Calculated properties

| compound | symmetry | theory | remark | energy of mixing from ZrAuAl and HfAuAl in the P-6m2 structure [meV/atom] |
|---|---|---|---|---|
| ordered Hf0.25Zr0.75AuAl | #44 | r2SCAN meta-GGA | doubtful: the cell and its end members may not have kept one structure | -8.769 |